Computed values

Calculations on gaseous SiCl2(NEt2) (name: dichloro(diethylamido)silicon) with ωB97M-V//ωB97X-D3(BJ) yield a contribution of silicon 3p atomic orbitals to the molecular orbital holding the excess electron in the relaxed anion of 37 %, a contribution of silicon 3s atomic orbitals to the molecular orbital holding the excess electron in the relaxed anion of 30 %, a contribution of chlorine 3p atomic orbitals to the molecular orbital holding the excess electron in the relaxed anion of 23 % and an rms radius of the added electron's orbital at the anion equilibrium geometry of 1.9 Å.